Calculated properties

* ordered Ge0.1875Si0.8125 in R3m: HSE06@PBE calculated maximum bandgap in the neighbourhood of the Fermi energy 0.917 eV, calculated HOMO-LUMO gap 0.917 eV
* AlGaNP(11-20) surface in P3m1, slab thickness = 3.5 Å: PBEsol specific surface energy 0.43 J/m²